Calculations on an O atom (neighbours Ga at 1.80 Å (which has 4 O), Zn at 1.92 Å (4 O), Zn at 1.92 Å (4 O)) in a-InGaZnO4 at a low density of 5.24 g/cm³ (quenched, defect-free, sample ID 8, 1 eV broadening applied, energy calibrant: measured ZnO peak) with r²SCAN with half a core hole (remark: not checked against measurements; a learned potential made the glass) yield an O K-edge XAS peak cross-section (1st of 3 peaks) of 1.01 Mb, an O K-edge absorption cross section at the 2nd of 3 peaks of 0.98 Mb and an O K-edge XAS peak height (absolute cross section, 3rd of 3 peaks) of 0.68 Mb.

With LAK with a full core hole on r²SCAN geometries, we obtain for an O atom (neighbours Ga at 1.88 Å (which has 4 O), Ga at 1.90 Å (4 O), Ga at 1.93 Å (4 O); 3.81 Å from the defect) at an O vacancy (charge +2; the missing O was bonded to 3 Ga; nearest metals Ga at 1.7 Å, Ga at 2.1 Å, Ga at 2.2 Å, Ga at 2.5 Å and Ga at 3.3 Å) in amorphous InGaO_x (In/Ga = 1/5) (1 eV broadening applied, energy calibrant: measured ZnO peak) (remark: not checked against measurements; a learned potential made the glass) an O K-edge XAS peak cross-section (1st of 2 peaks) of 1.23 Mb and an O K-edge absorption cross section at the 2nd of 2 peaks of 0.99 Mb.